Computed values

crystal	symmetry	system	theory	remark	calculated E_g [eV]
Ag2B2TeS2Se	C2	+3.6% biaxial strain in the (001) plane	RS-DDH	-	2.0
GaPdHfLi	F-43m	-	HSE06	-	1.1
Zn4PtHf	P6/mmm	-	HSE06	-	0.0
AlCr3	Fm-3m	keeping the Co3Al lattice	r2SCAN+rVV10	doubtful	0.0